DFT results

Within r²SCAN, substitutional B adjacent to substitutional S in diamond-cubic Ge (Fd-3m) (exp. lattice, q = +1, C3v) is found to have an average distance between the defect B and its 3 neighbouring Ge atoms in a supercell of 64 lattice sites sampled at a single k-point of 2.085 Å, an average distance between the defect S and its 3 neighbouring Ge atoms in a supercell of 64 lattice sites sampled at a single k-point of 2.426 Å and a net spin magnetic moment of 0 Bohr magnetons.